First-principles data

Compound & Space group & Case & Functional & Remark & Result \\
\hline
otherwise clean Ge(001)-2×1 & - & reaction Cl* + H* → HCl(g) (recombinative desorption) at facing atoms of two dimer rows (Ge-Cl and Ge-H), 2.56 nm² cell & rev-vdW-DF2//r2SCAN+rVV10 & r2SCAN+rVV10 missed its lab check on barriers & activation energy E$_a$ 1.11 eV; reverse barrier height with respect to the products in their adsorbed state 0.12 eV; overall barrier height, largest energy difference between any state and a later, higher one, counting desorption 1.33 eV \\
adsorbate-free W(100) & - & one impact of a neutral 8 eV He atom, perpendicular impact on a slab at 0 K, lateral offsets of 1.29 and 1.64 Å from two uppermost W atoms, depth positive below the highest host atom and negative above & r2SCAN molecular dynamics & one trajectory, not a mean & nearest-neighbor distance of the projectile at t = 26.4 fs 1.79 Å; nearest-neighbor distance of the projectile at t = 31 fs 1.81 Å; nearest-neighbor distance of the projectile at t = 35.5 fs 1.46 Å; nearest-neighbor distance of the projectile at t = 39.9 fs 1.78 Å; nearest-neighbor distance of the projectile at t = 43.6 fs 2.32 Å; nearest-neighbor distance of the projectile at t = 50.6 fs 3.51 Å \\
In2O3 (Ia-3) with Se on 2.08% of the O sites (9.5×10²⁰ cm⁻³) & - & periodic array of neutral dopants, at the undoped r2SCAN lattice, no spin-orbit coupling & LAK on r2SCAN geometries & not checked against measurements & conduction band velocity renormalization v/v$_{undoped}$ at the nominal Fermi level for one electron per dopant (corrected for Brillouin-zone folding) 1; unfolded CB spectral weight at E$_F$ assuming 1 e⁻ per dopant 96 %; relative Se weight in conduction-band states at the one-electron-per-dopant filling level 1.4 %; CB weight on replaced host atom (undoped, at E$_F$ for n = N$_{dopant}$) 0.9 % \\
manganese at the Σ13 (431)[-111] symmetric tilt boundary of body-centered cubic Mo & - & solute on the Mo site 1.7 Å away from the interface plane, boundary area of 1.01 nm² per solute atom & DFT (r2SCAN) & this method missed its lab check & E$_{seg}$ relative to a substitutional site in bulk Mo (negative if bound) -0.04 eV \\
SiH2Cl2 adsorbed on bare α-Al2O3(1-102) & - & coverage 0.82 per nm², intact & RPBE-D3//r2SCAN+rVV10 & not checked against measurements & E$_{ad}$ (negative values indicate attraction to the surface) -1.92 eV \\
amorphous In-Zn oxide (In:Zn = 1:3) & - & Zn atom (bonded to 4 O; 3.82 Å from the defect) at an O vacancy (charge +2; the missing O was bonded to 1 In and 2 Zn; nearest metals Zn at 2.2 Å, In at 2.2 Å, Zn at 2.2 Å, Zn at 2.5 Å and Zn at 2.8 Å) & DFT (r2SCAN) & such values missed their lab check; a learned potential made the glass & ⁶⁷Zn C_Q 15.2 MHz; quadrupolar asymmetry parameter η$_Q$ 0.81 \\
(101) face of α-cristobalite (SiO$_2$) bearing 4.9 single silanols (≡Si–OH) per square nanometre & - & reaction Ge-O-H* + ZnEt2 → Ge-O-ZnEt* + C2H6 (next cycle's ligand exchange; following O-H* + GeCl4 → O-GeCl3* + HCl and then O-GeCl3* + H2O → O-GeCl2(OH)* + HCl and then O-GeCl2(OH)* + H2O → O-GeCl(OH)2* + HCl and then O-GeCl(OH)2* + H2O → O-Ge(OH)3* + HCl; the grafted Ge is bonded to one O of the surface), lateral cell size 1.63 nm² & transition-state theory on HSE06-D3(BJ)//r2SCAN+rVV10 with a ωB97M-V cluster correction & r2SCAN+rVV10 missed its lab check on barriers & log_10 r for barrier crossing from the gas phase (r in s⁻¹ per unoccupied site, p = 1 Torr, T = 100 °C) -1.0; log_10 r for barrier crossing from the gas phase (r in s⁻¹ per unoccupied site, p = 1 Torr, T = 200 °C) -0.7; log_10 r for barrier crossing from the gas phase (r in s⁻¹ per unoccupied site, p = 1 Torr, T = 300 °C) -0.5; log_10 r for barrier crossing from the gas phase (r in s⁻¹ per unoccupied site, p = 1 Torr, T = 400 °C) -0.3; log10 of the rate constant (s⁻¹) for reaction from the adsorbed state at 100 °C 1.4; log10 of the rate constant (s⁻¹) for reaction from the adsorbed state at 200 °C 3.7 \\
InP & F-43m, cubic & ordered Te-for-P substitution (1 per 8 P sites), cell formula In$_8$P$_7$Te, SG F-43m, charge 0, tensile axis [111], other σ$_{ij}$ = 0 & DFT (r2SCAN) & - & smallest indium–phosphorus separation at maximum stress between atoms that were neighbours at zero strain 2.55 Å; maximum In–P bond length at peak stress (bonds as defined in the unstrained crystal) 3.09 Å; smallest indium–tellurium separation at maximum stress between atoms that were neighbours at zero strain 2.89 Å; maximum In–Te bond length at peak stress (bonds as defined in the unstrained crystal) 3.27 Å \\
monoclinic ZrO$_2$ & - & N–Mg complex (N$_{O}$–Mg$_{Zr}$), charge 0, spin 1/2, on the O site with 3 Zr at a mean 2.09 Å, about C1 symmetry, nucleus: Zr with 7 O at 2.06 to 2.28 Å, 3.02 Å from the atom with the most spin & DD-PBE0 on HSE06 geometries & the isotropic part is numerically unsure by about 3 MHz; the isotropic part lacks core polarization & ⁹¹Zr Fermi contact term A$_{iso}$ -15.1 MHz \\
monoclinic HfO$_2$ & P2$_1$/c, monoclinic & Li–Sn complex (Li$_{i}$–Sn$_{Hf}$), charge -1, atom: O with 1 Li at 1.93 Å and 3 Hf at 2.14 to 2.25 Å, 1.9 Å from the defect & HSE06 ΔSCF on r2SCAN geometries & such values missed their lab check & ΔE$_B$(O 1s) relative to the same site in the perfect lattice -0.78 eV; O 1s XPS chemical shift vs. the mean of all oxygen sites in the defect-free crystal -0.52 eV \\
individual indium adatom on the surface of monolayer 1T-PtSe$_2$ & - & - & transition-state theory on r2SCAN+rVV10 & this method missed its lab check on barriers; may depend on the cell and k-mesh & k$_{hop}$ per path along the easiest direction (T = 25 °C) 2.8e+09 s⁻¹; k$_{hop}$ per path along the easiest direction (T = 100 °C) 9.8e+09 s⁻¹; k$_{hop}$ per path along the easiest direction (T = 250 °C) 4.2e+10 s⁻¹ \\
isolated slab with 8 metal-atom layers built from bulk P42/nmc Hf$_{0.5}$Zr$_{0.5}$O$_2$ in the (112) orientation & - & orientation referred to a 3.6 Å × 3.6 Å × 5.2 Å cell, cation planes alternately Hf and Zr, 1 surface O per 37 Å² on each face replaced with 2 Cl apiece & r2SCAN on r2SCAN+rVV10 geometries & not checked against measurements; it may have no barrier to the lower form; only metastable & specific surface energy (mean of both faces, relative to the crystal and free HCl and H2O at 0 K) 0.53 J m-2; energy measured from bulk monoclinic (P21/c) and reservoirs of free HCl and H$_2$O at 0 K 265.6 meV per cation; magnitude of the vacuum-level offset between the two faces 0.11 eV \\
TiB2 & P6/mmm & Os on B's site, rich limits set by the pure elements or spontaneous vacancies, ignoring other compounds & RPBE on r2SCAN geometries & not checked against measurements; may not be converged with the cell's size & dissolution energy of Os from bulk Os (Ti-rich) 6.33 eV; dissolution energy of Os from bulk Os (B-rich) 7.88 eV \\
the reaction Ru(cymene)(chd)* → Ru(cyclo[CH2CHCHCHCHCH])(cymene)* + H* on Ru(0001) precovered with 7.5 O per nm² & - & 1.59 nm² cell, chd: 1,3-cyclohexadiene, cymene: p-cymene & harmonic transition-state theory on optB88-vdW//rev-vdW-DF2 & the same calculation in rev-vdW-DF2 missed its lab check on clean surfaces' barriers; includes a transfer of charge that depends on the cell, and is probably overstated; may be too fast, as any rise to the separated fragments isn't counted & log10 of the rate constant of the forward reaction in s⁻¹ at 200 °C 7.3; log10 of the rate constant of the forward reaction in s⁻¹ at 300 °C 8.2; log10 of the rate constant of the forward reaction in s⁻¹ at 400 °C 8.9 \\
4H-SiC & P63mc & F on C's site next to Sc on Si's site, 4H polytype, charge 0, on the C site with 4 Si at 1.89 Å and the Si site with 4 C at 1.89 to 1.90 Å & DFT (r2SCAN) & - & average Bader charge of 2 C atoms 2.5 Å from the defect center -2.60 e; partial charge q from Bader analysis of one Si atom 2.5 Å away from the defect center, the lower in signed value of 2 types there 2.02 e; Bader charge of one Si atom 2.5 Å from the defect center (higher value of the 2 types at that distance) 2.86 e; q$_{Bader}$(Si) for one atom 2.6 Å from the defect center 2.02 e; q$_{Bader}$(C) for one atom 2.9 Å from the defect center -2.63 e; average Bader charge of 2 C atoms 3.0 Å from the defect center -2.76 e \\
a-Ga$_2$O$_3$ & - & Ga atom (with a share of the trapped electrons; neighbours O at 1.90, 1.94 and 1.96 Å; nearest metal Ga at 2.45 Å; 2.54 Å from the defect) at interstitial H (charge -1; as a hydroxyl; nearest metals Ga at 2.4 Å, Ga at 2.5 Å, Ga at 2.7 Å, Ga at 2.9 Å and Ga at 3.2 Å) & HSE06 ΔSCF on r2SCAN geometries & not checked against measurements; a learned potential made the glass; metals trap two of the electrons; includes a lasting rearrangement of the glass; without the cell's charged background, about 0.2 eV higher per unit of positive charge & core-electron binding energy shift ΔCEBE of Ga 2p from the Ga mean in the defect-free film -0.48 eV \\
the reaction SiH3CH3* → SiH2CH3* + H* on Si-terminated Mo3Si(110) precovered with 17.7 F per nm² & - & 1.35 nm² cell & optB88-vdW//rev-vdW-DF2 & the same calculation in rev-vdW-DF2 missed its lab check on clean surfaces' barriers; the surface itself rearranges; the layer rearranges into a higher form than its reference, and a lower one may exist; it binds differently on the clean surface & E$_{TS}$(covered) − E$_{TS}$(clean), both relative to the gas phase 3.18 eV \\
ZrO$_2$ (orthorhombic, Pca21, polar) with 6.25% of the anions replaced by S & - & Zr$_{32}$O$_{60}$S$_4$ periodic cell, no epitaxial constraint, relaxed lattice & DFT (r2SCAN) & not checked against measurements & calculated E$_g$ (counting any defect levels) 2.70 eV \\
rearranged bare-surface C54-TiSi$_2$(001) with 15.3 Br atoms per nm² adsorbed & - & removal of one surface atom as TiBr4(g), A = 1.57 nm² per surface cell & r2SCAN+rVV10 & not checked against measurements; a lower structure may exist; a rebuilt layer, which a real surface needn't reach; an upper bound; r2SCAN+rVV10's magnetism here may be an artefact & minimum removal energy over the sites sampled, any ligands coming from the surface 2.58 eV \\
β-Si3N4(0001) with 6.0 NH2 and 6.0 NH per nm² & - & O atom (bonded to C and Ti; accepting an H bond from N; one of 4 alike) of intact adsorbed Ti(OMe)4, coverage 0.67 per nm² & PBEsol ΔSCF on r2SCAN+rVV10 geometries & its lab check passed, but had no case like this & BE(O 1s) relative to E$_{vac}$ of the surface prior to adsorption (single-line experimental calibration) 535.35 eV \\
bare Co(0001) & - & ordered monolayer of the carboxylic acid C13H23F3O2 (R-COOH → RCOO* + ½ H2, R = 12,12,12-trifluorododecyl), 3.81 molecules per nm², 1 per cell & optB88-vdW on rev-vdW-DF2 geometries & not checked against measurements; noisy by about 0.05 eV & bare-substrate work function 5.23 eV \\
the gas-phase ligand exchange Ta((CH3)3CN)(N(CH3)2)3 + Si2H6 → TaH((CH3)3CN)(N(CH3)2)2 + CH3N(CH3)SiH2SiH3 & - & - & ωB97M-V//ωB97X-D3(BJ) & not checked against measurements & Gibbs free energy change for the reaction at 200 °C and 1 bar 26.2 kJ/mol; Gibbs free energy change for the reaction at 300 °C and 1 bar 21.7 kJ/mol; Gibbs free energy change for the reaction at 400 °C and 1 bar 17.3 kJ/mol \\
AlSc & Pm-3m, cubic & freestanding 2.87 nm thick membrane with (100) surface orientation, made, 17 atomic layers, symmetric Al termination & RPBE on rescaled r2SCAN geometries & - & N(E$_F$) 0.421 states/(eV atom) \\
elementary step cyclo[CH(O)CHCH$_2$CH$_2$CHCH]* → cyclo[CH(O)CHCHCH$_2$CHCH]* + H* on the Rh(100) surface & - & - & harmonic transition-state theory on optB88-vdW//rev-vdW-DF2 & the same calculation in rev-vdW-DF2 missed its lab check on barriers & log10 of the rate constant of the forward reaction in s⁻¹ at 200 °C 10.5; log10 of the rate constant of the forward reaction in s⁻¹ at 300 °C 10.9; log10 of the rate constant of the forward reaction in s⁻¹ at 400 °C 11.1; log10 of the site-normalized backward rate constant in s⁻¹ at unit coverages, 300 °C 5.9 \\